Computed values

compound, case, method, remark, result
"SiCl4 adsorbed on H-terminated Si(111), with one H on each top Si atom", "intact molecule, surface coverage 0.87 nm^-2", ωB97M-V//r2SCAN+rVV10, not checked against measurements, binding energy to the surface (negative if bound) -0.34 eV
thiophene adsorbed on amorphous SiO2 with 4.1 F per nm², "intact molecule, surface coverage 0.69 nm^-2", rev-vdW-DF2//r2SCAN+rVV10, "not checked against measurements; one small patch, and a learned potential made the glass; the surface is metastable, as it has a lower form", binding energy to the surface (negative if bound) -0.44 eV
"AlCl3 adsorbed on chlorinated monoclinic HfO2(-111), with 2.3 terminal Cl and 6.9 bridging Cl per nm²", "coverage 0.76 per nm², intact", RPA+rSE@PBEsol//r2SCAN+rVV10, "not checked against measurements; counts from the monomer, though the vapour can be largely dimers", binding energy to the surface (negative if bound) -0.99 eV
"atomic O adsorbed on hydroxylated α-Al2O3(0001), with 5.1 terminal OH and 5.1 bridging OH per nm²", coverage 0.73 per nm², rev-vdW-DF2//r2SCAN+rVV10, not checked against measurements; a bond of the surface opens, binding energy to the surface (negative if bound) -2.26 eV; adsorption energy referenced to half a gas-phase O2 molecule 0.82 eV